Simulation summary

Crystal & System & Functional & Remark & ΔE of the conversion reaction [eV] \\
\hline
bare rutile TiO2(110) & reaction Ti* + 2 GaCl3(g) → [2 Ga in Ti's place, with 2 Cl adsorbed]* + TiCl4(g) at a top Ti atom (originally bonded to 5 O), 1.15 nm² cell & rev-vdW-DF2//r2SCAN+rVV10 & not checked against measurements; sensitive to the slab's thickness; the new atom lies far from the old one's site & -0.91 \\
(100)-oriented CoO with a clean surface & reaction Co* + NbCl5(g) → [1 Nb in Co's place, with 3 Cl adsorbed]* + CoCl2(g) at a top Co atom (originally bonded to 5 O), 1.42 nm² cell & RPBE//r2SCAN+rVV10 & not checked against measurements & -2.08 \\